{"compound": "the gas-phase reaction RhCl(PF3)2 + H2 → RhH(PF3)2 + HCl", "method": "ωB97M-V//PBE0-D3(BJ)", "remark": "not checked against measurements", "reaction enthalpy at 298 K [kJ/mol]": 78.6, "Gibbs energy of reaction at 298 K and 1 bar [kJ/mol]": 70, "Gibbs energy of reaction at 500 K and 1 bar [kJ/mol]": 63, "Gibbs energy of reaction at 700 K and 1 bar [kJ/mol]": 57}